Calculated properties

orthorhombic Sc₂Pt₂In intermetallic [#71] / r²SCAN / distance between nearest platinum atoms: 2.59 angstrom / nearest-neighbour Pt–In distance: 2.72 angstrom / nearest-neighbour Sc–Pt distance: 2.75 angstrom
hexagonal BaSrIn₆ intermetallic [#187] / r²SCAN / distance between nearest indium atoms: 3.12 angstrom / nearest-neighbour Sr–In distance: 3.50 angstrom / nearest-neighbour Ba–In distance: 3.54 angstrom
monoclinic K₂Sc₂PaSe₆ (potassium scandium protactinium selenide) [#12] / r2SCAN+rVV10 / nearest-neighbour Sc–Se distance: 2.73 angstrom / nearest-neighbour Pa–Se distance: 2.85 angstrom / nearest-neighbour K–Se distance: 3.24 angstrom
rhombohedral Ba₃WO₆ (barium tungsten oxide) [#148] / r²SCAN / nearest-neighbour W–O distance: 1.94 angstrom / nearest-neighbour Ba–O distance: 2.63 angstrom